Q: What does GGA-PBEsol give for CaFeCoP2 in I-4m2?
A: The lowest Γ-point phonon frequency excluding acoustic modes (imaginary reported as negative) is 211.7 cm-1.

Q: What does r²SCAN give for SrMgCu2Ge2 in P-3m1?
A: The ρab (phonon-limited, 300 K) is 16.73 micro-ohm cm, the c-axis electron-phonon resistivity at 300 K is 30.91 micro-ohm cm, the electron-phonon interaction constant lambda is 0.385 and the conduction-electron mean free path at 300 K is 8.308 nm.

Task: estimate the PBEsol+DMFT result for Ni4TeS3 in Pm.
Answer: largest lasting magnetic moment of any d shell in the paramagnetic regime 0.116 μB, largest instantaneous d-shell moment m_inst 1.087 μB and QP mass enhancement 1.330

Q: What does RPA@PBEsol give for FePtP in P4/nmm (remark: doubtful: it includes the strain energy of another functional's geometry)?
A: The heat of formation is -0.32 eV atom⁻¹.

Q: What does SCAN+rVV10 give for Tl2AsPF8 in C2 (remark: doubtful: it includes the strain energy of another functional's geometry)?
A: The mixing enthalpy with respect to C2 TlAsF4 and C2 TlPF4 is 4.052 meV/atom.

Q: What does DFT-LDA give for BaMgTe2 in R3m?
A: The orientationally averaged effective hole mass (harmonic average) is 0.251 mₑ.

Task: estimate the AM05 result for Ti3Ge in Cmcm (remark: doubtful: it includes the strain energy of another functional's geometry).
Answer: heat of formation -0.48 eV atom⁻¹

Q: What does GGA-PBEsol give for BaCu3B2 in P6/mmm?
A: The heat of formation is 0.29 eV atom⁻¹.

Q: What does PET-OMat-S (machine-learned potential) give for BiGaSeO6 in P312?
A: The modulus of rigidity (Hill average) is 65.53 GPa, the Young's modulus E in the Hill approximation is 170.0 GPa, the elastic constant C11 is 258.3 GPa, the elastic constant C12 is 117.9 GPa, the elastic constant C13 is 84.51 GPa and the elastic constant C33 is 190.8 GPa.

Task: estimate the r²SCAN result for SrPbSn2O6 in R3.
Answer: a 5.577 Å, unit-cell parameter c 16.86 Å, density ρ 6.892 g/cm^3, avg. NN distance rNN 2.135 Å, minimum distance from Pb to its nearest neighbors 2.356 Å and maximum distance from Pb to its first-shell neighbors 2.356 Å

Q: What does PET-OMAD-S (machine-learned potential) give for Li7Zn in Fm-3m (remark: without LO-TO splitting)?
A: The highest-frequency Γ mode without LO–TO splitting is 394 cm-1.

Q: What does OFR2 give for Ga3BP4 in P-4m2 (+0.75% biaxial strain in the (001) plane)?
A: The calculated energy gap is 0.78 eV.